TaMoS3Se (P3m1) / PBEsol / DOS within ~0.4 eV of EF 0.356 states/eV per atom
delta-AuSn (P63/mmc), Zn substituting for Sn, 1 in 16 / PBE / DOS within ~0.4 eV of EF 0.344 states/eV per atom
Ti3Hf2CN4 (R-3m), niobium incorporated on the titanium sublattice (Nb_Ti) (site 2 of 2), 1 in 12 / r2SCAN / DOS within ~0.4 eV of EF 0.351 states/eV per atom
Al3Th (P63/mmc), neutral antisite thorium on the aluminum sublattice (Th_Al), 24-atom cell / r2SCAN / DOS within ~0.4 eV of EF 0.517 states/eV per atom
Pt2ZrSe3Te3, antimony incorporated on the selenium sublattice (Sb_Se) (next to 2 Pt and 1 Zr) in a sheet, 16.7% Sb / LDA / DOS within ~0.4 eV of EF 0.240 states/eV per atom
Ir3Ni (Pm-3m) / PBE / DOS within ~0.4 eV of EF 1.418 states/eV per atom / spin polarisation in the vicinity of the Fermi level -2.50 % / maximum local spin moment 0.572 μ_B
PtTi3Si4 (Pm), scandium incorporated on the titanium sublattice (Sc_Ti) (site 3 of 3), 1 in 12 / LDA / DOS within ~0.4 eV of EF 0.597 states/eV per atom
NbWSe4 (P-6m2), neutral Cu interstitial, under -2.4% of biaxial strain in the (0001) plane, 24-atom cell / GFN1-xTB (tight binding) (remark: doubtful: it relaxed to a cell whose proportions differ from the given one's by over 8%) / DOS within ~0.4 eV of EF 0.413 states/eV per atom
Al12CuRu (Amm2), gallium incorporated on the aluminum sublattice (Ga_Al) (next to 9 Al and 2 Ru), 1 in 48 / PBE / DOS within ~0.4 eV of EF 0.412 states/eV per atom
Al6WTi (P4/mmm), hafnium incorporated on the titanium sublattice (Hf_Ti), 1 in 4 / PBE / DOS within ~0.4 eV of EF 0.358 states/eV per atom
ZrMoSe4 (P-6m2) / LDA (remark: doubtful) / DOS within ~0.4 eV of EF 0.246 states/eV per atom
fcc copper / PBE / DOS within ~0.4 eV of EF 0.273 states/eV per atom
NbTa3Si4C8 (I-4m2), neutral antisite silicon on the tantalum sublattice (Si_Ta) (site 2 of 2), 32-atom cell / WC / DOS within ~0.4 eV of EF 0.473 states/eV per atom
TiTaO4 (Cmmm) / BLYP / DOS within ~0.4 eV of EF 0.514 states/eV per atom / spin polarisation in the vicinity of the Fermi level 46.12 % / maximum local spin moment 0.478 μ_B
Al4CuRh (I422), neutral copper vacancy (V_Cu), 24-atom cell / PW91 / DOS within ~0.4 eV of EF 0.443 states/eV per atom
NbW2MoSe8 (P3m1), Sb substituting for W (site 2 of 2), 1 in 8 / PBE+D3(BJ) (remark: doubtful) / DOS within ~0.4 eV of EF 0.309 states/eV per atom